Simulation summary

r2SCAN meta-GGA run on Ni5SbAs (No. 123) finished: volume dependence of the magnetic moment, ∂ln m/∂ln V = 10.7, bulk modulus under hydrostatic loading = 178 GPa
r2SCAN meta-GGA run on TiMn3Pt12 (P4/mmm) finished: volume dependence of the magnetic moment, ∂ln m/∂ln V = 0.47, bulk modulus under hydrostatic loading = 233 GPa
r2SCAN meta-GGA run on HfV6P4 (No. 187) finished: volume dependence of the magnetic moment, ∂ln m/∂ln V = 6.35, bulk modulus under hydrostatic loading = 184 GPa
r2SCAN meta-GGA run on GdCo2Ge2 (No. 139) finished: volume dependence of the magnetic moment, ∂ln m/∂ln V = 0.10, bulk modulus under hydrostatic loading = 135 GPa
r2SCAN meta-GGA run on Ti3Te4 (No. 12) finished: volume dependence of the magnetic moment, ∂ln m/∂ln V = 1.59, bulk modulus under hydrostatic loading = 50.7 GPa
r2SCAN meta-GGA run on Mn12Ge5 (No. 155) finished: volume dependence of the magnetic moment, ∂ln m/∂ln V = 0.79, bulk modulus under hydrostatic loading = 70.7 GPa
r2SCAN meta-GGA run on ScCo2Ga (No. 225) finished: volume dependence of the magnetic moment, ∂ln m/∂ln V = 4.64, bulk modulus under hydrostatic loading = 108 GPa
r2SCAN meta-GGA run on Sc6Co5Ir (No. 65) finished: volume dependence of the magnetic moment, ∂ln m/∂ln V = 1.85, bulk modulus under hydrostatic loading = 110 GPa
r2SCAN meta-GGA run on RhPt6Ag (P4/mmm) finished: volume dependence of the magnetic moment, ∂ln m/∂ln V = 2.36, bulk modulus under hydrostatic loading = 238 GPa
r2SCAN meta-GGA run on Cr2Zn2Al7 (No. 12) finished: volume dependence of the magnetic moment, ∂ln m/∂ln V = 2.22, bulk modulus under hydrostatic loading = 95.1 GPa
r2SCAN meta-GGA run on TaNbVW (No. 216) finished: volume dependence of the magnetic moment, ∂ln m/∂ln V = 3.19, bulk modulus under hydrostatic loading = 190 GPa
r2SCAN meta-GGA run on LaFeGa4 (No. 51) finished: volume dependence of the magnetic moment, ∂ln m/∂ln V = 2.31, bulk modulus under hydrostatic loading = 75.3 GPa
r2SCAN meta-GGA run on Mg2Ni7 (No. 12) finished: volume dependence of the magnetic moment, ∂ln m/∂ln V = 1.12, bulk modulus under hydrostatic loading = 148 GPa
r2SCAN meta-GGA run on FeCoGa2 (No. 123) finished: volume dependence of the magnetic moment, ∂ln m/∂ln V = 1.36, bulk modulus under hydrostatic loading = 160 GPa
r2SCAN+rVV10 run on V2WTe6 (C2/m) finished: volume dependence of the magnetic moment, ∂ln m/∂ln V = 1.52, bulk modulus under hydrostatic loading = 28.1 GPa
r2SCAN meta-GGA run on BaRuIn3 (No. 221) finished: volume dependence of the magnetic moment, ∂ln m/∂ln V = 3.60, bulk modulus under hydrostatic loading = 65.8 GPa